the gas-phase reaction Sn(tBu)(NMe2)3 + HF → Sn(tBu)F(NMe2)2 + HNMe2 by ωB97M(2)//PBE0-D3(BJ) (remark: not checked against measurements; the reactants first form a complex; the barrier from the reactants' complex may be much higher) -> enthalpy of activation at 298 K (one step, relative to separated reactants) -60.3 kJ mol⁻¹
vacancy-compensated Gd-doped Hf₀.₅Zr₀.₅O₂ in the antipolar Pbca structure, 6.25% Gd on cation sites, 1.56% V_O on O sites, clamped to the polar phase's (111) plane at +1% biaxial strain, in its own lowest orientation, one quasi-random Hf15Zr15Gd2O63 cell by HSE06 on r2SCAN+rVV10 geometries (remark: not checked against measurements; 4f levels left out) -> highest occupied electronic level measured from that of the polar Pca2_1 film, with energies lined up at the anions -0.08 eV, CBO with respect to the polar Pca21 film, aligned at the anions 0.13 eV
carbon dangling bond (three silicon neighbors) with added fluorine near the interface between Al₂O₃ and the (0001) face of 4H-SiC, 1.0 Å into the 4H-SiC from interface 2, the C face, (000-1), of 4H-SiC against Al2O3 by DFT (r2SCAN) (remark: one site in one model; the site was built around H, so may be tight; a lower structure may be missing; the passivant doesn't stay bonded at the defect; the defect moves or rebonds away from this site; not checked against measurements) -> binding energy of F relative to a free F atom (positive if bound), charge state -1 before and after binding 4.81 eV
monoclinic HfO2 (P21/c), Mg on Hf's site next to Sn on Hf's site, charge 0, atom: O with 1 O at 1.49 Å, 1 Mg at 2.06 Å and 1 Hf at 2.20 Å, 2.1 Å from the defect by DFT (r2SCAN) -> O Bader charge q (ground state) -0.74 e, change in O Bader charge relative to the perfect crystal 0.55 e
surface reaction SiI₂N(CH₃)₂* → N(CH₃)₂* + SiI₂* on the Si termination of TiSi(210) indexed with b < c < a by harmonic transition-state theory on optB88-vdW//rev-vdW-DF2 (remark: the same calculation in rev-vdW-DF2 missed its lab check on barriers; a bond is so stretched that an adsorbate may be little more than its pieces; the barrier may be too low, as DFT didn't follow the whole path) -> log10 of the reverse rate coefficient in s⁻¹ per surface site at 300 °C, for unit coverages of the reacting species 2.2
InGaZnO₄ (amorphous, low density, 5.24 g/cm³), In atom (bonded to 5 O at 2.09 to 2.25 Å), defect-free, quenched sample 2 by r2SCAN with semicore states (remark: such values missed their lab check, which had only other elements; a learned potential made the glass) -> C_Q(¹¹⁵In) 275 MHz
anatase TiO2 with 2 Lu for Ti and 1 O vacancy in 8 formula units, lowest arrangement found, stress-free, space group P1 by r2SCAN+rVV10 (remark: not checked against measurements; the anatase cell is probably only metastable; the anatase cell is partly reconstructed) -> shortest lattice parameter 3.528 Å, second-longest lattice constant 3.709 Å, longest lattice parameter 10.522 Å, V_cell/Z 34.28 Å^3, max. displacement from ideal site 1.59 Å
CH adlayer on Si-terminated NiSi₂(111), 1.15 nm² cell by rev-vdW-DF2 (remark: not checked against measurements; the surface itself rearranges; may be far too high, as forms that rebuild the surface were set aside) -> mean energy of formation per adsorbate from CH₄(g) and H₂(g) at 7.8 per nm² 1.63 eV
O(2×2)/Ru(0001) surface with hcp-site O at 1/4 ML coverage, Si atom (bonded to C and 3 Cl) of intact adsorbed Si(nPr)Cl3, coverage 0.99 per nm² by r2SCAN ΔSCF on r2SCAN+rVV10 geometries (remark: not checked against measurements; at best metastable, as a reacted form is lower) -> core-level Si 2p3/2 binding-energy shift (relative to Si bonded to C and 3 Cl in gaseous Si(nPr)Cl3, after adding the adsorbate-free surface's work function) -0.92 eV, initial-state part of the Si 2p3/2 shift (relative to Si bonded to C and 3 Cl in gaseous Si(nPr)Cl3, after adding the adsorbate-free surface's work function) 1.02 eV, final-state (screening) part of the Si 2p3/2 shift (relative to Si bonded to C and 3 Cl in gaseous Si(nPr)Cl3, after adding the adsorbate-free surface's work function) -1.94 eV
otherwise H-saturated Si(001)(2×1), reaction SiH3* → SiH* + H2(g) (elimination from an adsorbed fragment; the group's H leaves with one of its own H atoms) at the two atoms of one dimer (Si-SiH3 and Si-H), 2.36 nm² cell by ωB97M-V//r2SCAN+rVV10 (remark: not checked against measurements) -> activation energy 2.06 eV, reverse barrier from the adsorbed products 0.01 eV, energetic span of the reaction path, desorption included (largest rise from any state to a later one) 2.22 eV
atomic O adsorbed on Rh(111) precovered with 5.7 CO per nm², 1.57 nm² cell by rev-vdW-DF2 (remark: this method missed its lab check on clean surfaces) -> formation energy w.r.t. H₂O(g) + H₂(g) 0.42 eV
added In atom in a-SiOCN (11% H), charge +3, Fermi level at mid-gap, mean over cells' lowest sites by r2SCAN+rVV10 on r2SCAN geometries (remark: not checked against measurements; the glass is a bond-switching model; the glass settled further in some cells) -> formation energy in the In-rich limit (bulk In reference) 6.77 eV, solution energy referenced to the isolated In atom 4.12 eV